| Formula | System | Theory | Remark | Result |
|---|---|---|---|---|
| Si at the Σ11 (332)[1-10] symmetric tilt grain boundary in bcc W | one solute atom per 0.94 nm² | DFT (r2SCAN) | not checked against measurements | free-surface segregation energy from a substitutional site in bulk W (negative if bound) (solute at its most stable site on either fracture surface) -2.37 eV |
| Zn at the coincidence interface of W(001) with TiN(001) | one solute atom per 0.80 nm², matched at 8:9 surface cells, rotated by 45°, TiN strained by -0.2% and -0.2% | DFT (r2SCAN) | not checked against measurements; an idealized interface, with no sites tried inside the TiN | free-surface segregation energy from a substitutional site in bulk W (negative if bound) (solute on the W fracture surface) -2.81 eV |